First-principles data

A missing O atom complexed with a Ti dopant on a Hf site in monoclinic HfO2 [P21/c, monoclinic] (charge -1, spin 1/2, on the O site with 3 Hf at a mean 2.08 Å, about C1 symmetry, nucleus: O with 2 Hf at 2.02 to 2.09 Å and 1 Ti at 2.04 Å, 2.04 Å from the atom with the most spin) was studied in PBEsol on HSE06 geometries (remark: the sign means little, as η is near 1), where its ¹⁷O C_Q equals 0.57 MHz.